Computed values

According to GGA-PBEsol, a neutral Zr-on-Hf antisite defect in HfZrO$_4$ (HZO) [P$\bar{4}$m2] (24-atom cell) has an average outward displacement of the defect's nearest neighbors of 0.022 angstrom and a maximum host-atom displacement of 0.022 angstrom.
At the GGA-PBEsol level, the neutral In vacancy in zinc-blende indium antimonide [F$\bar{4}$3m] (32-atom cell) shows an average outward displacement of the defect's nearest neighbors of -0.501 angstrom and a maximum host-atom displacement of 0.501 angstrom.
According to r²SCAN, the neutral O vacancy (next to 3 Al and 1 Mg) in Mg$_2$GaAl$_3$O$_8$ [R$\bar{3}$m] (28-atom cell) has an average outward displacement of the defect's nearest neighbors of -0.036 angstrom and a maximum host-atom displacement of 0.140 angstrom.
According to GGA-PBEsol, the neutral Sn vacancy in Sn$_2$SSe [R$\bar{3}$m] (28-atom cell) has an average outward displacement of the defect's nearest neighbors of 0.099 angstrom and a maximum host-atom displacement of 0.175 angstrom.
At the GGA-PBEsol level, a neutral Al-on-Cu antisite defect (next to 8 Al, 5 Cu and 1 Rh) in RhCu$_5$Al$_6$ [Pmmm] (24-atom cell) shows an average outward displacement of the defect's nearest neighbors of 0.037 angstrom and a maximum host-atom displacement of 0.188 angstrom.
According to GGA-PBE, a neutral Zn-on-Cd antisite defect in CdZnSn$_2$O$_6$ [R3] (40-atom cell) has an average outward displacement of the defect's nearest neighbors of -0.093 angstrom and a maximum host-atom displacement of 0.149 angstrom.
According to r²SCAN, the neutral W vacancy in TaWO$_4$ [Cmmm] (24-atom cell) has an average outward displacement of the defect's nearest neighbors of 0.150 angstrom and a maximum host-atom displacement of 0.256 angstrom.
According to GGA-PBE, the neutral Si vacancy (site 6 of 6) in Ge$_2$Si$_3$ [R3m] (40-atom cell) has an average outward displacement of the defect's nearest neighbors of -0.110 angstrom and a maximum host-atom displacement of 0.347 angstrom.
At the GGA-PBEsol level, a neutral La vacancy in hexagonal La2O3 [P-3m1] (under +1.5% of biaxial strain in the (0001) plane, 30-atom cell) shows an average outward displacement of the defect's nearest neighbors of 0.328 angstrom and a maximum host-atom displacement of 0.867 angstrom.
According to GGA-PBE, a neutral Si-on-Ge antisite defect (next to 1 Ge and 3 Si) in GeSi$_2$ [P$\bar{1}$] (24-atom cell) has an average outward displacement of the defect's nearest neighbors of -0.037 angstrom and a maximum host-atom displacement of 0.043 angstrom.
According to rVV10, the neutral Ge vacancy (site 2 of 4) in SnGe$_4$STe$_4$ [Cm] (30-atom cell) has an average outward displacement of the defect's nearest neighbors of 0.051 angstrom and a maximum host-atom displacement of 0.167 angstrom.
At the GGA-PBEsol level, the neutral Ni vacancy (next to 3 Al, 1 Sb and 4 Ti) in Ti$_2$Ni$_2$AlSb [R3m] (24-atom cell) shows an average outward displacement of the defect's nearest neighbors of -0.043 angstrom and a maximum host-atom displacement of 0.161 angstrom.